{"compound": "orthorhombic dicalcium stannide", "expt.": "density 3.47 g/cm³ (single crystal, 273 K)", "method": "DFT (r2SCAN)", "D_calc [g cm⁻³]": 3.45, "cohesion energy [eV/atom]": 3.24}
{"compound": "perovskite LuGaO3 (012) surface", "space_group": "Pnma, No. 62", "method": "DFT (r2SCAN)", "γ_surf [J m-2]": 1.60}
{"compound": "Sc2FeIr5B2 (110) surface", "space_group": "P4/mbm, No. 127", "method": "RPBE", "adsorption energy of atomic hydrogen at the GGA-RPBE level [eV]": -0.70, "adsorption energy of atomic sulfur at the GGA-RPBE level [eV]": -2.314, "RPBE adsorption energy of H relative to that of S [eV]": 1.61}
{"compound": "Sr10MnRu4O20", "space_group": "I4/mmm, No. 139", "method": "DFT (r2SCAN)", "bulk elastic modulus [GPa]": 142}
{"compound": "Ca6Sn2O", "space_group": "Fm-3m, No. 225", "method": "r2SCAN+rVV10", "remark": "with most of the surface rearranged", "equilibrium crystal shape (ECS) elongation": 1, "Wulff shape flatness": 1, "Wulff-averaged surface energy [J m-2]": 0.85, "E_form (5 nm NP) [eV/atom]": -1.081, "sphericity of the Wulff shape": 0.929}
{"compound": "cadmoindite (cadmium indium sulfide)", "system": "(100) surface plane", "method": "r2SCAN+rVV10", "remark": "about 0.3 eV more on a face of like energy", "electron affinity (semilocal DFT) [eV]": 4.61, "E_vac − E_VBM (semilocal DFT) [eV]": 6.43}
{"compound": "TaNbW", "space_group": "Fmm2, No. 42", "system": "dilute Pd impurity", "method": "DFT (r2SCAN)", "dilute heat of solution of Pd [eV]": -0.27, "solution energy of Pd at the solubility limit [eV]": 0.72, "change in crystal volume on incorporating a single palladium impurity [Å3]": -3.2}
{"compound": "YNi6Ge4", "space_group": "P-6m2", "method": "DFT (r2SCAN)", "net spin moment [Bohr magnetons per atom]": 0.00}
{"compound": "LiGe3AsTe5", "space_group": "R3m, No. 160", "method": "hybrid DFT (HSE06)", "calculated smallest direct gap [eV]": 0.95, "calculated SOC-corrected band gap [eV]": 0.52}
{"compound": "Hg8Cd7TcTe8S8", "space_group": "P1, No. 1", "method": "DFT (r2SCAN)", "formation energy from the elements [eV/atom]": -0.34}
{"compound": "TaNb4C4", "space_group": "I4/m, No. 87", "method": "DFT-PBEsol", "volume per atom [Å³/atom]": 12.0}
{"compound": "GaSiSe3", "space_group": "P-31m, No. 162", "method": "r2SCAN+rVV10", "shear elastic modulus [GPa]": 19, "Young modulus [GPa]": 49}
{"compound": "Cu2SiTe2Se", "space_group": "Cmc21", "method": "r2SCANh", "formation energy from the elements [eV/atom]": -0.21}
{"compound": "La2Ni2O5 (011) surface", "space_group": "C2/c, No. 15", "method": "the study of adsorption in HSE06 (starting from r2SCAN's structures)", "HSE06 adsorption energy of OH [eV]": 0.34}
{"compound": "Cu2Te2Se", "space_group": "P-1", "system": "(1-10) surface", "method": "DFT (r2SCAN)", "γ_surf [J m-2]": 0.14}
{"compound": "MgCuAl3", "space_group": "Pmma", "method": "r2SCAN+rVV10", "volume per atom [Å³/atom]": 16.4}
{"compound": "Li2BaTe2", "space_group": "P-3m1, No. 164", "method": "a learned potential, harmonic, on a structure that the potential relaxed and DFT didn't", "minimum optical mode frequency at Γ from a machine-learning force field (MLFF, imaginary modes negative) [cm^-1]": 72, "MLIP highest zone-center phonon frequency without the non-analytical correction [cm^-1]": 318, "lowest vibrational wavenumber among modes that double the unit cell (machine-learned force field, negative when imaginary) [cm^-1]": 33, "MLIP minimum phonon frequency ω_min (negative if imaginary, otherwise 0) [cm^-1]": 0, "MLIP maximum phonon frequency [cm^-1]": 357, "mean phonon frequency ⟨ω⟩ (MLIP) [cm^-1]": 157}
{"compound": "VIr2", "space_group": "P4/mmm, No. 123", "method": "DFT (r2SCAN)", "shear elastic modulus [GPa]": 188, "Young modulus [GPa]": 473}
{"compound": "orthorhombic CaMoO3", "method": "hybrid DFT (HSE06)", "net spin moment [Bohr magnetons per atom]": 0.00}
{"compound": "WC-type VN", "space_group": "P-6m2", "system": "(30-31) surface", "method": "DFT-PBEsol", "γ_surf [J m-2]": 3.41}
{"compound": "Mn2Pd6Cu", "space_group": "P42/mnm", "method": "DFT (r2SCAN)", "net spin moment [Bohr magnetons per atom]": 0.00}
{"compound": "Ca7Ga3N2", "space_group": "Cmmm, No. 65", "method": "r2SCAN+rVV10", "D_calc [g cm⁻³]": 3.14, "energy above the convex hull of competing phases [meV/atom]": 16, "cohesion energy [eV/atom]": 3.58, "D(E_F) [per eV per atom]": 0.47}
{"compound": "BeAl2SiN4 (010) surface", "space_group": "Pc, No. 7", "method": "r2SCAN+rVV10", "electron affinity (semilocal DFT) [eV]": 0.55, "E_vac − E_VBM (semilocal DFT) [eV]": 6.25}
{"compound": "K8Na4Sc2Sb(AsF6)F18", "space_group": "P4/mmm, No. 123", "system": "treated as non-magnetic", "method": "r2SCAN+U", "formation energy from the elements [eV/atom]": -3.15}